DFT results

Calculations on CuAl in Cmme (fixed AgAl cell) with BEEF-vdW (remark: doubtful) yield a density of electronic states g(E) within roughly 0.2 eV on either side of the Fermi level of 0.367 states/eV per atom.
With vdW-DF-C09, we obtain for Sr2Zn4InGaGe2 in Amm2 a density of electronic states g(E) within roughly 0.2 eV on either side of the Fermi level of 0.225 states/eV per atom.
With r2SCAN+rVV10, we obtain for ScGeSe3 in Cmc21 (-0.5% biaxial strain in the (010) plane) a density of electronic states g(E) within roughly 0.2 eV on either side of the Fermi level of 0.230 states/eV per atom, an E_strain of 0.471 meV/atom and a mean in-plane stress σ∥ (positive = tensile) of -0.604 GPa.
With PBEsol, we obtain for CoMoCu in P4/nmm (on the lattice of TiMoCu) a density of electronic states g(E) within roughly 0.2 eV on either side of the Fermi level of 0.825 states/eV per atom.
Calculations on Hf2SSe2Te in P3m1 with optB88-vdW yield a density of electronic states g(E) within roughly 0.2 eV on either side of the Fermi level of 0.209 states/eV per atom.
With PBEsol, we obtain for BaLaNi2Bi2 in P-3m1 a density of electronic states g(E) within roughly 0.2 eV on either side of the Fermi level of 0.850 states/eV per atom, a Hill shear modulus of 21.11 GPa, a Young's modulus (Voigt–Reuss–Hill average) of 56.93 GPa, a stiffness matrix element C11 of 100.1 GPa, a stiffness matrix element C12 of 72.31 GPa and a stiffness matrix element C13 of 42.75 GPa.
With WC, we obtain for Ta2NbIr in P42/mmc a density of electronic states g(E) within roughly 0.2 eV on either side of the Fermi level of 0.522 states/eV per atom.
Calculations on Ti3Ge in Pm-3m with HSE06 yield a density of electronic states g(E) within roughly 0.2 eV on either side of the Fermi level of 0.696 states/eV per atom.
Calculations on LaNiAs in P63/mmc with HSE06 yield a density of electronic states g(E) within roughly 0.2 eV on either side of the Fermi level of 0.146 states/eV per atom.
With PBEsol, we obtain for Mo4AlPt3 in Amm2 a density of electronic states g(E) within roughly 0.2 eV on either side of the Fermi level of 0.617 states/eV per atom, a Hill shear modulus of 104.1 GPa, a Young's modulus (Voigt–Reuss–Hill average) of 276.5 GPa, a Voigt-Reuss-Hill Poisson ratio ν_VRH of 0.328, a polycrystalline longitudinal elastic wave velocity vl of 5.415 km/s and a shear sound speed (polycrystalline) of 2.741 km/s.
Calculations on Nb3Cu2 in I4/mmm with r2SCAN yield a density of electronic states g(E) within roughly 0.2 eV on either side of the Fermi level of 0.592 states/eV per atom.
Calculations on Mo2P3 in P-6m2 with LAK yield a density of electronic states g(E) within roughly 0.2 eV on either side of the Fermi level of 0.177 states/eV per atom.
Calculations on V4C2AsSe in P-6m2 (on the lattice of Ti4C2AsSe) with HSE06 yield a density of electronic states g(E) within roughly 0.2 eV on either side of the Fermi level of 0.497 states/eV per atom.
Calculations on TiPdGe in P-62m with HSE06 yield a density of electronic states g(E) within roughly 0.2 eV on either side of the Fermi level of 0.218 states/eV per atom.
Calculations on KSmSe2 in R-3m (pressurized to 1.5 GPa) with PBEsol yield a density of electronic states g(E) within roughly 0.2 eV on either side of the Fermi level of 2.272 states/eV per atom, an average band velocity magnitude at EF of 0.531 10⁵ m/s, a spin polarization near the Fermi level of 99.99 % and a maximum spin magnetic moment on a single atom of 5.294 μB.
Calculations on YFeO3 in R-3c (on the lattice of LaFeO3) with LDA yield a density of electronic states g(E) within roughly 0.2 eV on either side of the Fermi level of 0.760 states/eV per atom, a spin polarization near the Fermi level of -63.38 % and a maximum spin magnetic moment on a single atom of 2.186 μB.
Calculations on AgCuAl6 in Cmmm with TASK yield a density of electronic states g(E) within roughly 0.2 eV on either side of the Fermi level of 0.266 states/eV per atom.
With MVS, we obtain for Tl2SnSTe2 in P3m1 a density of electronic states g(E) within roughly 0.2 eV on either side of the Fermi level of 0.432 states/eV per atom.
Calculations on VPd2Pt in P4/mmm (ε_biax = -2.4% in the (100) plane, all other strains zero) with HSE06 yield a density of electronic states g(E) within roughly 0.2 eV on either side of the Fermi level of 0.361 states/eV per atom, a spin polarization near the Fermi level of 35.22 %, a maximum spin magnetic moment on a single atom of 1.615 μB, an E_strain of 24.95 meV/atom and a mean in-plane stress σ∥ (positive = tensile) of -12.13 GPa.
Calculations on PbCd4SeTe4 in I4/mmm with HISS yield a density of electronic states g(E) within roughly 0.2 eV on either side of the Fermi level of 0.226 states/eV per atom.
With LDA, we obtain for Ag2PS4 in I-42m a density of electronic states g(E) within roughly 0.2 eV on either side of the Fermi level of 0.493 states/eV per atom.
With revTPSS, we obtain for Hf3ZnN in Pm-3m a density of electronic states g(E) within roughly 0.2 eV on either side of the Fermi level of 0.483 states/eV per atom.
Calculations on RhAlCu4 in P4/mmm with rev-vdW-DF2 yield a density of electronic states g(E) within roughly 0.2 eV on either side of the Fermi level of 0.490 states/eV per atom.
Calculations on Nb2Al in P63/mmc with MS0 yield a density of electronic states g(E) within roughly 0.2 eV on either side of the Fermi level of 0.706 states/eV per atom.